Relaxed structures from a DFT study of these cases:
- an O vacancy with added 2 H near the interface of amorphous HfO2 on amorphous InGa3Zn2O8
- an O vacancy near the interface of amorphous HfO2 on amorphous InGa3Zn2O8

They can include metastable forms and reference structures, such as a clean host or a free molecule. Learned potentials proposed many of the starting structures, and made any amorphous part.

A periodic cell (Ga30H2Hf40In10O159Zn20), relaxed in HSE06:
261
Lattice="11 0 0 0 11 0 0 0 25.96" pbc="T T T"
O 6.298 8.402 0.013
Ga 0.863 4.851 0.186
O 0.63 1.329 0.37
Ga 1.814 9.343 0.563
O 4.507 5.756 0.733
O 4.292 10.985 0.658
O 0.56 8.023 0.807
O 10.275 5.835 0.94
O 3.457 8.465 0.913
Zn 4.762 1.888 0.999
In 9.733 2.438 1.092
O 7.714 9.963 1.322
Zn 7.287 0.852 1.714
O 1.831 5.498 1.672
O 7.184 5.86 1.716
Zn 7.086 7.969 1.789
In 9.783 9.817 1.84
O 1.023 10.355 1.932
Ga 1.392 1.286 2.127
O 6.227 2.609 2.144
Zn 5.724 4.569 2.111
Ga 4.504 9.774 2.094
O 3.144 2.018 2.175
Ga 0.512 6.761 2.266
O 9.042 7.783 2.338
O 0.578 3.016 2.383
O 9.348 0.864 2.466
O 8.892 3.721 2.54
Ga 8.896 5.604 2.542
In 3.465 6.762 2.458
Zn 2.618 3.834 2.687
O 5.222 8.075 2.856
O 5.766 0.049 2.983
O 1.714 7.851 3.138
O 4.226 4.898 3.357
O 10.595 5.778 3.542
O 3.331 10.168 3.457
Zn 7.57 2.854 3.635
Zn 4.031 1.005 3.708
Ga 1.503 9.657 3.723
Ga 0.162 4.055 3.886
O 10.295 9.646 3.973
O 1.177 0.753 4.064
O 8.188 6.051 4.298
In 10.094 0.794 4.497
O 1.896 4.253 4.55
In 9.046 7.96 4.484
Ga 6.747 10.661 4.467
Ga 5.459 7.874 4.7
O 7.099 8.895 4.663
O 8.029 0.976 4.922
O 3.469 6.881 4.858
O 10.232 2.957 5.026
O 6.596 3.58 5.073
Ga 3.456 5.04 5.142
O 3.683 1.961 5.28
Ga 7.228 5.19 5.569
O 1.617 9.296 5.57
O 5.911 6.443 5.712
O 5.881 0.261 5.966
In 1.899 1.261 6.022
Ga 2.758 8.011 6.098
Zn 5.08 2.902 6.163
O 4.567 8.693 6.288
O 9.723 7.909 6.431
O 10.822 0.326 6.527
Zn 0.021 9.312 6.668
Ga 7.489 1.127 6.761
Ga 10.408 3.404 6.799
O 4.077 4.532 6.807
Ga 4.741 10.371 7.066
O 10.574 5.163 7.207
O 1.014 2.639 7.315
O 7.977 5.151 7.271
O 3.039 0.013 7.372
Zn 5.648 7.248 7.402
O 6.341 2.332 7.569
O 9.075 2.298 7.56
Ga 9.152 6.584 7.576
O 2.048 7.417 7.678
O 8.331 10.758 7.767
Ga 9.95 0.628 8.183
O 7.408 7.624 8.206
Zn 0.93 5.886 8.258
O 5.799 10.329 8.545
O 0.412 9.837 8.626
Ga 4.22 4.688 8.733
In 7.702 3.596 8.771
Ga 7.467 9.396 8.81
O 4.54 6.67 8.871
Ga 2.211 10.372 8.896
Zn 1.733 2.721 9.017
Zn 5.463 1.481 9.077
O 3.741 2.914 9.114
O 10.238 6.919 9.146
Ga 2.836 7.393 9.421
O 5.999 4.644 9.505
O 2.364 5.487 9.606
O 3.441 9.17 9.553
O 1.908 0.813 9.941
O 9.947 1.009 10.015
Ga 10.733 8.713 9.969
O 7.144 1.98 10.103
In 6.37 6.627 10.134
O 8.959 9.315 10.076
O 9.126 4.126 10.222
O 6.439 8.825 10.463
O 4.694 0.651 10.571
Ga 9.598 5.852 10.586
O 1.328 7.875 10.585
Ga 4.865 9.85 10.629
O 1.18 3.179 10.796
Ga 8.374 0.905 10.984
In 3.311 2.039 11.119
O 8.192 6.838 11.112
Zn 0.511 0.506 11.188
Ga 1.879 4.849 11.441
Ga 7.978 8.79 11.642
O 3.597 4.035 11.716
O 10.983 5.378 11.685
Zn 6.618 2.761 11.838
O 5.171 6.656 11.842
O 0.083 9.654 11.836
In 10.226 3.19 11.953
O 7.824 10.653 12.184
O 4.522 9.416 12.371
O 8.403 2.111 12.467
Ga 4.891 5.021 12.473
Ga 1.124 8.097 12.473
H 6.355 4.261 12.551
H 5.832 1.617 12.7
O 2.105 6.379 12.779
O 2.883 1.089 12.902
O 0.059 1.376 12.889
Zn 5.692 8.079 13.141
O 1.276 3.833 13.336
O 7.597 8.213 13.325
O 10.608 7.472 13.426
Zn 10.275 10.475 13.412
Zn 3.426 10.313 13.565
O 9.615 4.244 13.737
Hf 0.171 5.549 13.831
O 2.145 8.653 14.022
Hf 7.337 0.884 14.072
Hf 1.684 2.098 14.09
O 4.341 5.239 14.239
Zn 8.977 7.614 14.511
Hf 3.149 6.921 14.619
O 8.813 10.72 14.699
O 4.926 7.878 14.922
O 5.703 1.99 15.062
O 0.276 10.509 15.1
O 6.122 10.506 15.217
O 8.504 2.143 15.299
O 1.607 5.748 15.299
O 3.054 10.832 15.411
O 3.087 2.936 15.507
Hf 5.079 3.815 15.457
O 6.92 4.799 15.577
O 9.973 5.907 15.586
Hf 8.809 4.15 15.652
O 0.641 1.921 15.808
Hf 9.93 0.809 16.064
Hf 1.545 9.416 16.124
O 8.011 7.865 16.157
Hf 4.717 0.546 16.322
Hf 6.181 8.718 16.351
O 2.716 7.679 16.545
O 10.955 8.057 16.778
O 10.933 4.013 16.969
Hf 0.562 6.109 17.007
Hf 1.824 2.955 17.192
O 5.127 4.082 17.366
O 4.76 9.761 17.472
O 9.952 10.375 17.527
O 8.387 4.312 17.648
O 5.48 7.192 17.593
O 6.03 1.173 17.749
Hf 9.087 8.479 17.804
O 3.497 1.759 17.861
O 9.542 1.83 17.859
Hf 6.767 5.561 17.932
O 2.133 10.055 17.884
O 2.105 4.838 17.967
O 7.346 9.586 18
Hf 3.636 8.074 18.391
O 1.045 1.71 18.625
O 8.164 6.815 18.73
Hf 10.025 3.637 18.828
Hf 5.247 2.741 18.937
O 10.717 5.75 18.872
O 1.679 7.542 19.047
Hf 10.175 0.459 19.225
Hf 2.685 0.44 19.336
Hf 6.567 10.986 19.355
O 6.157 4.657 19.587
O 3.835 6.38 19.622
O 10.093 8.375 19.589
O 6.958 2.062 19.897
Hf 1.776 5.632 19.885
O 4.654 0.923 20.023
O 3.481 9.418 20.009
O 8.473 10.793 20.15
O 8.843 4.49 20.219
O 0.823 10.704 20.174
O 0.729 3.903 20.264
O 9.898 2.081 20.446
Hf 9.436 6.453 20.445
O 4.143 3.424 20.485
Hf 0.881 8.721 20.554
O 6.223 9.792 21.011
O 2.357 1.579 21.138
Hf 4.701 5.322 21.218
Hf 7.578 3.331 21.324
O 0.382 6.742 21.286
O 8.085 7.678 21.358
Hf 0.571 2.339 21.514
O 2.643 5.589 21.727
Hf 4.408 9.055 21.853
Hf 8.179 9.617 21.857
O 5.298 7.192 21.997
O 10.316 9.452 21.977
Hf 4.178 2.006 22.062
O 6.583 4.919 22.074
O 2.31 8.42 22.082
O 9.09 5.649 22.438
O 6.189 2.172 22.536
O 4.217 10.958 22.535
O 4.196 3.983 22.934
O 8.661 2.833 22.958
Hf 7.24 6.679 22.961
O 0.45 3.488 23.128
Hf 1.648 6.762 23.073
O 0.442 0.945 23.231
O 7.248 8.707 23.521
O 8.726 10.748 23.524
Hf 10.722 10.158 23.785
Hf 9.633 4.389 23.897
O 3.158 1.7 24.036
O 0.364 8.198 23.974
O 4.282 8.918 24.012
Hf 7.083 2.211 24.42
O 3.116 6.371 24.4
O 0.32 5.786 24.502
O 5.802 5.983 24.488
Hf 3.924 10.845 24.567
O 6.077 0.305 24.684
Hf 1.256 2.194 24.664
O 8.519 6.521 24.708
Hf 4.136 4.502 24.816
O 1.914 10.274 24.957
O 8.03 3.912 25.102
Hf 7.521 9.976 25.164
O 5.407 3.011 25.416
Hf 10.213 7.352 25.396
Hf 4.646 7.469 25.371
O 10.673 3.494 25.534
O 2.325 3.828 25.473
O 9.636 9.402 25.53
Zn 7.216 5.488 25.817
O 8.203 1.272 25.885

A periodic cell (Ga30H2Hf40In10O159Zn20), relaxed in HSE06:
261
Lattice="11 0 0 0 11 0 0 0 25.96" pbc="T T T"
O 6.299 8.397 0.015
Ga 0.865 4.851 0.189
O 0.635 1.333 0.374
Ga 1.815 9.346 0.564
O 4.509 5.755 0.733
O 4.284 10.986 0.655
O 0.562 8.025 0.805
O 10.278 5.837 0.941
O 3.457 8.463 0.913
Zn 4.764 1.886 1.005
In 9.74 2.441 1.099
O 7.718 9.962 1.321
Zn 7.291 0.854 1.708
O 1.832 5.5 1.675
O 7.188 5.861 1.72
Zn 7.091 7.969 1.793
In 9.786 9.821 1.842
O 1.025 10.358 1.933
Ga 1.396 1.287 2.133
O 6.236 2.612 2.137
Zn 5.725 4.571 2.114
Ga 4.502 9.774 2.09
O 3.148 2.018 2.181
Ga 0.513 6.764 2.267
O 9.049 7.785 2.342
O 0.581 3.017 2.389
O 9.35 0.867 2.47
Ga 8.9 5.609 2.549
In 3.464 6.761 2.467
O 8.902 3.725 2.55
Zn 2.619 3.834 2.694
O 5.222 8.074 2.855
O 5.767 0.051 2.969
O 1.713 7.857 3.138
O 4.228 4.895 3.36
O 10.601 5.779 3.547
O 3.334 10.162 3.458
Zn 7.573 2.853 3.631
Zn 4.021 0.998 3.717
Ga 1.502 9.663 3.729
Ga 0.165 4.055 3.895
O 10.3 9.652 3.972
O 1.186 0.753 4.07
O 8.194 6.061 4.303
Ga 6.754 10.666 4.449
In 10.106 0.797 4.505
In 9.058 7.968 4.492
O 1.9 4.246 4.558
Ga 5.465 7.885 4.696
O 7.106 8.901 4.656
O 8.04 0.975 4.921
O 3.451 6.868 4.86
O 10.256 2.953 5.046
O 6.591 3.59 5.057
Ga 3.459 5.033 5.152
O 3.675 1.951 5.289
Ga 7.221 5.197 5.561
O 1.613 9.303 5.575
O 5.905 6.45 5.707
O 5.877 0.273 5.936
In 1.893 1.266 6.049
Zn 5.087 2.89 6.148
Ga 2.744 8.005 6.093
O 4.557 8.688 6.269
O 9.729 7.925 6.442
O 10.829 0.341 6.543
Zn 0.033 9.33 6.699
Ga 7.504 1.106 6.758
Ga 10.441 3.394 6.823
O 4.091 4.517 6.813
Ga 4.736 10.37 7.03
O 10.547 5.162 7.218
O 7.95 5.167 7.271
O 3.046 0.015 7.395
O 1.038 2.638 7.37
Zn 5.644 7.252 7.401
O 6.353 2.324 7.545
O 9.094 2.304 7.58
Ga 9.135 6.599 7.58
O 2.026 7.427 7.675
O 8.363 10.76 7.777
Ga 9.97 0.64 8.226
O 7.407 7.622 8.21
Zn 0.903 5.892 8.259
O 5.836 10.304 8.466
In 7.7 3.603 8.736
Ga 4.22 4.676 8.74
O 0.417 9.902 8.663
Ga 7.474 9.395 8.8
O 4.532 6.648 8.86
Zn 5.51 1.399 9.03
Ga 2.243 10.418 8.954
Zn 1.764 2.692 9.099
O 3.76 2.916 9.161
O 10.211 6.944 9.151
Ga 2.812 7.382 9.416
O 5.999 4.625 9.559
O 2.325 5.5 9.594
O 3.434 9.144 9.569
O 1.968 0.852 10.014
Ga 10.732 8.761 9.993
O 9.924 1.03 10.074
O 7.145 1.981 10.054
In 6.34 6.63 10.148
O 8.946 9.336 10.106
O 9.032 4.167 10.271
O 4.691 0.554 10.475
O 6.428 8.829 10.455
Ga 9.562 5.892 10.589
O 1.306 7.892 10.59
Ga 4.838 9.785 10.67
O 1.019 3.235 10.778
Ga 8.319 0.931 11.001
O 8.152 6.864 11.133
Zn 0.548 0.597 11.235
In 3.551 2.063 11.205
Ga 1.8 4.854 11.416
Ga 7.947 8.799 11.649
Zn 6.562 2.99 11.683
O 3.518 4.118 11.698
O 10.943 5.457 11.695
O 5.076 6.743 11.818
O 0.107 9.698 11.847
In 10.146 3.216 11.931
O 7.744 10.683 12.202
H 5.275 2.222 12.327
Ga 4.838 5.087 12.445
O 4.544 9.475 12.435
O 8.187 2.152 12.493
H 6.382 4.503 12.493
Ga 1.111 8.111 12.48
O 2.068 6.411 12.8
O 2.773 1.069 12.866
O 10.954 1.426 12.922
Zn 5.673 8.089 13.171
O 1.25 3.871 13.327
O 7.578 8.246 13.342
Zn 10.315 10.47 13.433
O 10.59 7.521 13.457
Zn 3.357 10.324 13.578
O 9.594 4.253 13.711
Hf 0.149 5.579 13.827
O 2.134 8.669 14.04
Hf 7.382 0.844 14.072
Hf 1.641 2.141 14.068
O 4.319 5.242 14.232
Zn 8.958 7.636 14.522
Hf 3.13 6.921 14.626
O 8.83 10.701 14.719
O 5.694 1.958 14.93
O 4.916 7.867 14.945
O 0.292 10.529 15.114
O 6.136 10.492 15.23
O 8.52 2.124 15.298
O 1.592 5.747 15.301
Hf 5.09 3.796 15.397
O 3.06 10.815 15.441
O 3.087 2.922 15.482
O 6.918 4.772 15.497
Hf 8.794 4.144 15.624
O 9.963 5.894 15.583
O 0.635 1.944 15.801
Hf 9.946 0.818 16.082
Hf 1.539 9.409 16.14
O 7.997 7.844 16.173
Hf 4.728 0.545 16.301
Hf 6.174 8.714 16.366
O 2.705 7.676 16.555
O 10.942 8.051 16.777
O 10.937 4.013 16.981
Hf 0.553 6.1 17.008
Hf 1.833 2.957 17.186
O 5.155 4.057 17.313
O 4.766 9.776 17.488
O 9.966 10.373 17.535
O 8.374 4.317 17.62
O 5.469 7.195 17.609
O 6.037 1.188 17.724
Hf 9.087 8.478 17.809
O 3.5 1.765 17.855
O 9.537 1.828 17.867
Hf 6.763 5.571 17.931
O 2.136 10.036 17.901
O 2.108 4.839 17.968
O 7.352 9.591 17.998
Hf 3.624 8.081 18.401
O 1.049 1.701 18.61
O 8.159 6.817 18.736
Hf 10.015 3.64 18.823
Hf 5.245 2.749 18.917
O 10.709 5.753 18.875
O 1.669 7.545 19.053
Hf 10.169 0.457 19.237
Hf 2.685 0.443 19.331
Hf 6.558 10.991 19.343
O 6.129 4.676 19.564
O 3.821 6.386 19.629
O 10.087 8.378 19.594
O 6.952 2.071 19.886
Hf 1.769 5.633 19.886
O 4.657 0.922 20.008
O 3.476 9.421 20.018
O 8.822 4.492 20.205
O 0.821 10.71 20.18
O 8.462 10.799 20.151
O 0.72 3.9 20.256
Hf 9.431 6.45 20.448
O 9.894 2.084 20.451
O 4.148 3.421 20.479
Hf 0.878 8.723 20.56
O 6.219 9.791 21.002
O 2.36 1.583 21.133
Hf 4.696 5.321 21.213
Hf 7.584 3.319 21.329
O 0.378 6.743 21.289
O 8.082 7.676 21.361
Hf 0.572 2.34 21.514
O 2.635 5.58 21.729
Hf 4.409 9.054 21.855
Hf 8.171 9.616 21.854
O 5.296 7.188 21.997
O 10.31 9.455 21.975
Hf 4.18 2.007 22.058
O 6.583 4.914 22.058
O 2.309 8.417 22.084
O 9.085 5.637 22.433
O 6.193 2.167 22.535
O 4.221 10.96 22.532
O 4.199 3.981 22.932
O 8.664 2.826 22.963
Hf 7.235 6.673 22.959
O 0.45 3.489 23.127
Hf 1.647 6.759 23.074
O 0.439 0.946 23.231
O 7.239 8.704 23.518
O 8.72 10.745 23.522
Hf 10.717 10.158 23.784
Hf 9.632 4.389 23.9
O 3.156 1.701 24.03
O 0.361 8.197 23.971
O 4.281 8.919 24.014
Hf 7.084 2.208 24.424
O 3.117 6.369 24.399
O 0.319 5.786 24.503
O 5.803 5.98 24.487
Hf 3.922 10.847 24.565
O 6.078 0.304 24.689
Hf 1.256 2.194 24.664
O 8.521 6.521 24.704
Hf 4.138 4.499 24.816
O 1.912 10.275 24.956
O 8.025 3.916 25.098
Hf 7.519 9.97 25.162
O 5.405 3.007 25.415
Hf 10.214 7.353 25.396
Hf 4.644 7.468 25.373
O 10.672 3.496 25.535
O 2.325 3.829 25.472
O 9.634 9.402 25.527
Zn 7.217 5.492 25.82
O 8.21 1.276 25.885

A periodic cell (Ga30H2Hf40In10O159Zn20, charge +1, net moment 1 μB), relaxed in HSE06:
261
Lattice="11 0 0 0 11 0 0 0 25.96" pbc="T T T"
O 6.311 8.398 0.011
Ga 0.864 4.853 0.2
O 0.62 1.324 0.356
Ga 1.815 9.34 0.556
O 4.502 5.751 0.731
O 4.289 10.988 0.655
O 0.609 7.98 0.775
O 10.267 5.833 0.944
O 3.462 8.468 0.91
Zn 4.755 1.893 0.993
In 9.72 2.443 1.082
O 7.699 9.967 1.332
Zn 7.274 0.856 1.726
O 1.827 5.494 1.69
O 7.182 5.87 1.714
Zn 7.087 7.972 1.796
In 9.77 9.836 1.847
O 1.004 10.346 1.919
Ga 1.381 1.287 2.111
O 6.213 2.615 2.143
Zn 5.718 4.58 2.123
Ga 4.496 9.773 2.093
O 3.134 2.021 2.165
Ga 0.504 6.766 2.27
O 9.063 7.798 2.324
O 0.573 3.02 2.372
O 9.332 0.877 2.468
O 8.89 3.725 2.536
Ga 8.899 5.604 2.529
In 3.454 6.768 2.457
Zn 2.622 3.834 2.7
O 5.21 8.076 2.858
O 5.755 0.049 2.994
O 1.701 7.855 3.149
O 4.219 4.913 3.375
O 10.589 5.78 3.549
O 3.317 10.168 3.452
Zn 7.566 2.854 3.622
Zn 4.03 1.008 3.681
Ga 1.491 9.663 3.719
Ga 0.159 4.056 3.873
O 1.16 0.755 4.046
O 10.288 9.657 3.991
O 8.177 6.072 4.277
In 10.077 0.805 4.496
In 9.043 7.967 4.477
Ga 6.73 10.651 4.477
O 1.891 4.242 4.569
Ga 5.438 7.886 4.703
O 7.088 8.886 4.667
O 8.007 0.979 4.926
O 3.45 6.897 4.88
O 10.226 2.966 5.023
O 6.598 3.597 5.059
Ga 3.441 5.056 5.161
O 3.708 1.933 5.274
Ga 7.209 5.217 5.532
O 1.605 9.33 5.582
O 5.875 6.444 5.709
O 5.902 0.201 6.026
In 1.901 1.261 5.98
Zn 5.078 2.924 6.122
Ga 2.739 8.037 6.104
O 4.553 8.703 6.343
O 9.715 7.913 6.439
O 10.783 0.347 6.552
Zn 10.976 9.35 6.634
Ga 7.472 1.122 6.751
Ga 10.44 3.394 6.788
O 4.057 4.518 6.844
Ga 4.707 10.388 7.115
O 1.064 2.666 7.284
O 10.507 5.14 7.292
O 7.91 5.224 7.266
O 3.002 0.037 7.389
Zn 5.636 7.248 7.4
O 6.338 2.354 7.534
O 9.096 2.323 7.589
Ga 9.124 6.618 7.594
O 2.023 7.432 7.688
O 8.279 10.794 7.839
Ga 9.926 0.634 8.226
Zn 0.925 5.885 8.22
O 7.378 7.683 8.233
In 7.693 3.619 8.637
O 0.34 9.859 8.667
O 5.68 10.457 8.693
Ga 4.217 4.666 8.759
O 4.549 6.662 8.902
Ga 7.433 9.444 8.864
Ga 2.143 10.347 8.861
Zn 1.772 2.649 8.978
Zn 5.446 1.558 9.103
O 3.808 2.826 9.17
O 10.178 6.921 9.199
Ga 2.827 7.376 9.406
O 3.406 9.177 9.544
O 6.018 4.618 9.579
O 2.377 5.447 9.558
O 1.994 0.756 10.002
Ga 10.696 8.693 10.002
O 9.912 1.054 10.086
O 7.108 2.043 10.095
In 6.381 6.635 10.128
O 8.924 9.383 10.17
O 8.851 4.16 10.438
O 6.419 8.813 10.468
O 1.326 7.836 10.575
Ga 4.827 9.773 10.591
Ga 9.564 5.872 10.659
O 1.222 3.154 10.764
O 4.864 0.691 10.895
Ga 8.289 0.95 11.002
Zn 0.5 0.451 11.163
In 3.229 2.108 11.173
O 8.168 6.87 11.188
Ga 1.885 4.88 11.383
H 5.605 0.755 11.511
Zn 7.249 3.518 11.484
O 10.996 5.308 11.644
O 3.594 4.093 11.675
Ga 7.934 8.819 11.68
O 0.096 9.618 11.843
O 5.257 6.638 11.893
In 10.334 3.106 12.005
O 7.473 10.768 12.164
O 4.497 9.382 12.347
O 8.31 2.135 12.495
Ga 4.881 5.023 12.503
Ga 1.142 8.053 12.464
H 6.162 3.975 12.65
O 2.108 6.345 12.771
O 2.968 1.097 12.932
O 0.113 1.313 12.899
Zn 5.707 8.086 13.173
O 1.292 3.76 13.34
O 10.609 7.422 13.386
O 7.619 8.319 13.385
Zn 10.404 10.422 13.462
Zn 3.404 10.265 13.567
O 9.658 4.203 13.69
Hf 0.209 5.513 13.822
O 2.146 8.625 14.021
Hf 7.408 0.824 14.084
Hf 1.749 2.058 14.155
O 4.316 5.211 14.26
Zn 9 7.582 14.528
Hf 3.161 6.907 14.646
O 8.885 10.692 14.675
O 5.678 1.909 14.826
O 4.94 7.864 14.939
O 0.33 10.525 15.142
O 6.96 4.628 15.163
O 6.174 10.482 15.243
O 8.539 2.098 15.31
O 1.62 5.724 15.298
Hf 5.157 3.764 15.381
O 3.061 10.823 15.403
O 3.121 2.896 15.525
O 9.992 5.879 15.539
Hf 8.794 4.124 15.574
O 0.653 1.935 15.836
Hf 9.967 0.813 16.095
O 8.029 7.824 16.187
Hf 1.563 9.394 16.168
Hf 4.74 0.521 16.299
Hf 6.207 8.702 16.378
O 2.729 7.666 16.556
O 10.958 8.049 16.768
O 10.951 4.02 16.993
Hf 0.561 6.091 17.005
Hf 1.84 2.967 17.224
O 5.313 4.064 17.292
O 8.335 4.388 17.545
O 4.764 9.761 17.453
O 5.491 7.193 17.625
O 9.978 10.385 17.552
O 6.035 1.186 17.712
Hf 9.11 8.494 17.825
O 3.514 1.784 17.877
O 9.542 1.847 17.868
O 2.151 10.057 17.899
O 2.125 4.859 17.971
O 7.361 9.599 17.996
Hf 6.777 5.618 18.076
Hf 3.637 8.076 18.425
O 1.058 1.709 18.629
Hf 9.998 3.668 18.816
O 8.165 6.873 18.792
Hf 5.255 2.757 18.922
O 10.701 5.778 18.859
O 1.683 7.561 19.06
Hf 10.18 0.483 19.252
Hf 6.577 0.008 19.358
Hf 2.7 0.457 19.351
O 6.108 4.689 19.641
O 3.83 6.391 19.646
O 10.107 8.395 19.602
O 6.963 2.091 19.874
Hf 1.777 5.652 19.895
O 4.677 0.928 20.011
O 3.498 9.43 20.015
O 0.7 3.923 20.233
O 8.775 4.526 20.153
O 0.833 10.722 20.181
O 8.476 10.814 20.159
O 9.887 2.118 20.454
O 4.145 3.422 20.481
Hf 9.453 6.463 20.469
Hf 0.887 8.742 20.579
O 6.237 9.799 21.006
O 2.362 1.601 21.135
Hf 7.595 3.331 21.347
Hf 4.69 5.314 21.26
O 0.391 6.753 21.29
O 8.111 7.685 21.384
Hf 0.575 2.366 21.517
O 2.627 5.577 21.737
Hf 4.421 9.057 21.864
Hf 8.186 9.627 21.872
O 5.312 7.19 22.001
O 10.327 9.475 21.981
Hf 4.185 2.013 22.068
O 6.587 4.908 22.099
O 2.325 8.419 22.087
O 9.095 5.61 22.406
O 6.201 2.171 22.522
O 4.218 10.964 22.529
O 4.198 3.983 22.941
O 8.666 2.834 22.978
Hf 7.247 6.676 22.965
O 0.456 3.508 23.124
Hf 1.649 6.764 23.09
O 0.443 0.961 23.22
O 7.261 8.706 23.531
O 8.733 10.754 23.535
Hf 10.732 10.172 23.798
Hf 9.627 4.406 23.922
O 3.159 1.704 24.032
O 0.351 8.2 23.965
O 4.292 8.923 24.013
Hf 7.085 2.205 24.426
O 3.128 6.375 24.395
O 0.325 5.791 24.512
O 5.811 5.986 24.494
Hf 3.923 10.85 24.566
O 6.073 0.305 24.674
Hf 1.256 2.204 24.66
O 8.546 6.47 24.684
Hf 4.138 4.505 24.834
O 1.908 10.271 24.947
O 8.038 3.893 25.133
Hf 7.521 9.986 25.175
O 5.408 3.008 25.408
Hf 10.214 7.36 25.403
Hf 4.655 7.474 25.375
O 10.679 3.497 25.533
O 2.327 3.833 25.478
O 9.641 9.402 25.543
Zn 7.216 5.477 25.821
O 8.194 1.253 25.884
